formula  symmetry  system  experiment  theory  remark  defect formation energy [eV]
1T-PtSe2  P-3m1  neutral Pt vacancy, under -1.5% of biaxial strain in the (0001) plane, 27-atom cell, Pt-rich  -  PBE+D3(BJ)  -  2.52
monoclinic LuScSi₂O₇  #5  neutral Va_O defect (site 2 of 4), 33 atoms per supercell, pure elements as reference  -  DFT (PBE)  doubtful: it includes the strain energy of another functional's geometry  5.92
In5GaN6  P3m1  neutral H interstitial, 36-atom cell, from the pure elements  -  r2SCAN meta-GGA  doubtful: it includes the strain energy of another functional's geometry  0.28
triclinic ordered Ge₀.₇₅Si₀.₂₅  #2  neutral Va_Ge defect (next to 3 Ge and 1 Si), 32-atom supercell, Si-rich conditions  -  r2SCAN meta-GGA  -  3.27
monoclinic ordered HfSnS₃.₅Se₀.₅  #8  neutral Se_S defect (site 1 of 5), 24 atoms per supercell, pure elements as reference  -  r2SCAN meta-GGA  -  0.35
rhombohedral Hf₂NP  #166  neutral Hfᵢ defect, 28 atoms per supercell, pure elements as reference  -  DFT (PBE)  doubtful  7.80
trigonal ordered In₀.₃₇₅Ga₀.₆₂₅N  #156  neutral In_Ga defect (site 5 of 5), 48 atoms per supercell, pure elements as reference  -  WC  doubtful: it includes the strain energy of another functional's geometry  1.08
elpasolite (dipotassium sodium hexafluoroaluminate)  -  neutral Va_Al defect, 40 atoms per supercell, pure elements as reference  -  DFT-LDA  doubtful: it includes the strain energy of another functional's geometry  17.84
monoclinic ordered W₀.₅Mo₀.₅Si₂  #12  neutral W_Mo defect, 36 atoms per supercell, pure elements as reference  -  PET-OMat-S (machine-learned potential)  -  0.47
hexagonal BiTaN₂S  #187  neutral Va_Bi defect, 30 atoms per supercell, pure elements as reference  -  SevenNet-l3i5 (machine-learned potential)  -  1.76
tetragonal zinc(II) oxide (ZnO)  #139  neutral Va_O defect, (001) biaxial strain ε = -0.8%, 32-atom cell, Zn-rich limit  -  PET-OMat-S (machine-learned potential)  -  1.43
trigonal Si₃CGe₂  #156  neutral Va_C defect (4-fold site), 36 atoms per supercell, pure elements as reference  -  DFT (PBE)  doubtful: a reported test of magnetic order or of stability may not show what is said of it  -2.02
hexagonal NbWS₄  #187  neutral Va_W defect, 24 atoms per supercell, pure elements as reference  -  DFT-LDA  doubtful: it includes the strain energy of another functional's geometry  6.43
monoclinic ordered Hf₀.₆Zr₀.₄N  #12  neutral Va_Zr defect, 30 atoms per supercell, pure elements as reference  -  r2SCAN meta-GGA  doubtful  2.24
orthorhombic NaSbSeTe  #31  neutral Seᵢ defect, 32 atoms per supercell, pure elements as reference  -  PBEsol+D3  doubtful: it includes the strain energy of another functional's geometry  0.99
orthorhombic ordered W₀.₇₅Mo₀.₂₅Si₂  #47  neutral Va_W defect (site 2 of 2), 24 atoms per supercell, pure elements as reference  -  PET-OMAD-S (machine-learned potential)  -  3.52
trigonal GaAl₂Sb₃  #156  neutral Va_Sb defect (next to 3 Al and 1 Ga), 24 atoms per supercell, pure elements as reference  -  DFT (PBE)  -  3.09
monoclinic ordered Ga₀.₅Al₀.₅P₀.₃₇₅As₀.₆₂₅  #6  neutral Va_Ga defect (site 4 of 4), 32 atoms per supercell, pure elements as reference  -  DFT-LDA  doubtful: it includes the strain energy of another functional's geometry  3.92
monoclinic Zr₅CN₄  #12  neutral Va_Zr defect (next to 6 N), 30 atoms per supercell, pure elements as reference  -  DFT (PBEsol)  -  3.64
rhombohedral Ti₂RuNiSi₂  #166  neutral Ru_Si defect, 24 atoms per supercell, pure elements as reference  -  MACE-MPA-0 (machine-learned potential)  -  0.46
PdNiGeSi  P21/m  neutral Ge vacancy, 32-atom cell, from the pure elements  -  SevenNet-0 (machine-learned potential)  -  1.21
Pd  Fm-3m  neutral Pd vacancy, 27-atom cell, from the pure elements  Pd (fcc, Fm-3m): vacancy formation energy = 1.85 eV  DFT (PBE)  -  1.29
Hf4CN3  Cmmm  neutral N vacancy (site 1 of 2), 32-atom cell, from the pure elements  -  r2SCAN meta-GGA  -  3.48
rhombohedral ordered In₀.₈Ga₀.₂As  #160  neutral Va_As defect (site 1 of 5), 30 atoms per supercell, pure elements as reference  -  MACE-MPA-0+D3(BJ) (machine-learned potential)  -  1.68
rhombohedral Hf₂Zr₂C₃N  #166  neutral Oᵢ defect, 32 atoms per supercell, pure elements as reference  -  DFT (PBEsol)  -  0.83
Al4PBi2Sb  P3m1  neutral Sb vacancy, 32-atom cell, from the pure elements  -  r2SCAN meta-GGA  -  3.36
rhombohedral PdAu  #166  neutral Va_Au defect, in-plane biaxial strain of +0.8%, (0001) orientation (pseudocubic {111}), 32-atom simulation cell, Au-rich growth conditions  -  SevenNet-l3i5 (machine-learned potential)  -  0.74
orthorhombic ordered Cd₀.₅Zn₀.₅O  #25  neutral Oᵢ defect, +1% biaxial strain in the (100) plane of the ordered structure, 32-atom supercell, referenced to the pure elements  -  DFT (PBEsol)  doubtful: it includes the strain energy of another functional's geometry  0.79
orthorhombic W₂MoSi₆  #21  neutral W_Si defect (next to 3 Mo, 5 Si and 2 W), 36 atoms per supercell, pure elements as reference  -  DFT (PBE)  -  3.08
orthorhombic HfPtSi  #62  neutral Si_Hf defect, 24 atoms per supercell, pure elements as reference  -  DFT (PBE)  -  4.04
layered LiTiO₂  -  neutral Va_O defect, 28 atoms per supercell, pure elements as reference  -  r2SCAN meta-GGA  -  6.07
KBe2BO3F2  R32  neutral O interstitial, 36-atom cell, from the pure elements  -  MACE-MPA-0+D3(BJ) (machine-learned potential)  -  1.82